Simulation summary

monoclinic HfO2(010) slab contacted on both sides by TiN(001), with a surplus of 7.5 O atoms nm⁻², Hf atom (bonded to 7 O at 2.01 to 2.81 Å; 3.1 Å into the monoclinic HfO2(010) from the electrode's outer plane) in a stack / LAK ΔSCF on r2SCAN geometries (remark: atoms' shifts narrowly missed their lab check; one small model of the interface; the oxide's binding energies are probably too high) / ΔE_B(Hf 4f) relative to HfF4 vapor (solid referred to the Fermi level, vapor to the vacuum level): -8.62 eV